Formula; Symmetry; Case; Functional; Remark; Surface energy γ [J/m2]
V₄Mo(0001) slab; R-3m; t_film = 17.4 Å; r2SCAN-L; doubtful: it includes the strain energy of another functional's geometry; 3.10